CaCuOTe (Pmmm) by PBE+D4 => wavenumber of the lowest-lying optical phonon at the Brillouin zone centre (negative if imaginary) -148.4 cm^-1
Sc<sub>3</sub>Y<sub>2</sub>N<sub>5</sub> (Immm) by PBEsol => wavenumber of the lowest-lying optical phonon at the Brillouin zone centre (negative if imaginary) 141.0 cm^-1
Zn<sub>3</sub>Cd<sub>3</sub>STe<sub>5</sub> (Pmmm) by MACE-MPA-0 (machine-learned potential) => wavenumber of the lowest-lying optical phonon at the Brillouin zone centre (negative if imaginary) -137.5 cm^-1
CoCdZn<sub>2</sub>O<sub>4</sub> (Pm) by MACE-MPA-0 (machine-learned potential) => wavenumber of the lowest-lying optical phonon at the Brillouin zone centre (negative if imaginary) 64.00 cm^-1
CoAl<sub>3</sub> (P4/mmm) by PBEsol => wavenumber of the lowest-lying optical phonon at the Brillouin zone centre (negative if imaginary) 99.33 cm^-1
trigonal indium gallium aluminum phosphide InGaAl₂P₄ (P3m1, #156), under biaxial strain of +1.5% in the (0001) plane by PBEsol => wavenumber of the lowest-lying optical phonon at the Brillouin zone centre (negative if imaginary) 53.98 cm^-1
dimagnesium plumbide (Mg<sub>2</sub>Pb) (Fm-3m), ε_[110] = +1%, uniaxial by PET-OMat-S (machine-learned potential) => wavenumber of the lowest-lying optical phonon at the Brillouin zone centre (negative if imaginary) 157.5 cm^-1
Al<sub>4</sub>B<sub>4</sub>N<sub>4</sub>As<sub>3</sub>P (P-6m2), (0001)-plane biaxial strain: +4.5% by r2SCAN+D3(BJ)-ATM => wavenumber of the lowest-lying optical phonon at the Brillouin zone centre (negative if imaginary) -31.20 cm^-1
Mg<sub>2</sub>Zn<sub>2</sub>S<sub>3</sub>Se (P3m1) by PBEsol => wavenumber of the lowest-lying optical phonon at the Brillouin zone centre (negative if imaginary) 49.74 cm^-1, ⟨ε<sub>∞</sub>⟩ 5.276, static refractive index n(0) averaged over directions 2.297
trisilver arsenate (Ag<sub>3</sub>AsO<sub>4</sub>) (P-43n) by r2SCAN => wavenumber of the lowest-lying optical phonon at the Brillouin zone centre (negative if imaginary) -33.94 cm^-1
MoSTe (R3m), +1.2% biaxial strain in the (0001) plane by PBE+D3(BJ) => wavenumber of the lowest-lying optical phonon at the Brillouin zone centre (negative if imaginary) 161.7 cm^-1
normal spinel magnesium orthostannate by PBE => wavenumber of the lowest-lying optical phonon at the Brillouin zone centre (negative if imaginary) 143.0 cm^-1